MgB12H9 (011) [P1, triclinic] by r²SCAN (remark: may be polar) → surface energy 0.59 J/m2
Zr4CoPd4Pb4 (100) [P-43m, cubic] by r²SCAN → surface energy 1.37 J/m2